Calculated properties

Within r²SCAN on HSE06 geometries, a magnesium-for-hafnium substitution next to a silicon-for-hafnium substitution in HZO (HfZrO4) [#7] (polar orthorhombic phase, Hf and Zr in alternate (001) planes, charge -1, spin 1/2, about C1 symmetry, nucleus: O with 2 Hf at 2.08 to 2.15 Å, 1 Zr at 2.20 Å and 1 O at 2.34 Å, 2.34 Å from the atom with the most spin) (remark: this charge is never the stable one) is found to have a quadrupole coupling eQVzz/h of ¹⁷O of -2.46 MHz and a net spin on the atom (in its Voronoi cell) of 0.235 electrons.
An ordered alloy with scandium at a site fraction x = 1/16 on the ruthenium sublattice of ruthenium (Ru) [#194] (charge-neutral Ru15Sc cell with P-6m2 symmetry, under [0001] uniaxial tensile stress, remaining stresses zero) was studied in RPBE (remark: not checked against measurements; earlier instabilities weren't tested; the pure host has one before its peak), where its ideal tensile strength (first peak of the true stress) equals 28.0 GPa, its engineering tensile strain at the peak stress equals 13.7 % and its change in the ideal tensile strength from the pure host's equals -29.8 %.
A titanium-for-hafnium substitution in polar orthorhombic hafnia [#29] (charge +1, spin 1/2, about C1 symmetry, nucleus: O with 3 Hf at 2.05 to 2.16 Å, 2.73 Å from the atom with the most spin) was studied in r²SCAN on HSE06 geometries (remark: a lower, rearranged state exists; the electron may be partly the host's own), where its quadrupole coupling eQVzz/h of ¹⁷O equals 0.81 MHz and its net spin on the atom (in its Voronoi cell) equals 0.049 electrons.
the first intermediate in the aqueous cleavage of the Zn-O bond of Zn(OH)(H2O)2-OZn(OH)(H2O)2 (a cluster model of an oxide of In, Ga, Zn or Sn, such as IGZO or ITO) by HF2⁻ (3 further explicit waters, etchant at 1 mol/L, a path on which the metal first binds the new group; at this point: with the bond whole and a new group other than water on the metal) was studied in ωB97M-V/SMD//B3LYP-D4, where its Zn-O Wiberg bond order (bond to the leaving group) equals 0.17, its intrinsic atomic orbital charge on the central Zn equals 1.55 e, its intrinsic atomic orbital charge on the leaving O equals -1.18 e and its Zn-F Wiberg bond order (new bond) equals 0.15.